Calculated properties

interstitial C near the interface of SiO2 on the polar faces of 4H-SiC, 2.4 Å into the 4H-SiC from interface 2, the C face, (000-1), of 4H-SiC against SiO2, bonded to 2 C at charge +2, bonded to 2 C + 2 Si at charge -2 / HISS (remark: one site in one model; shallow levels aren't counted) / q(E_F = E_VBM), 4H-SiC: 2 e / stable charge state at the CBM of 4H-SiC: -1 e
interstitial H near the interface of Al2O3 on 4H-SiC(0001), 5.2 Å into the 4H-SiC from interface 1, the Si face, (0001), of 4H-SiC against Al2O3, bonded to 1 C + 1 Si at charge +1, bonded to 4 Si at charge -1 / HISS (remark: one site in one model; shallow levels aren't counted) / q(E_F = E_VBM), 4H-SiC: 1 e / stable charge state at the CBM of 4H-SiC: -1 e